DFT results

NbNi2Ir in Cmcm, 193Ir Mössbauer spectrum / DFT-r2SCAN / Ir Mössbauer shift δ (w.r.t. Ir metal): 1.25 mm/s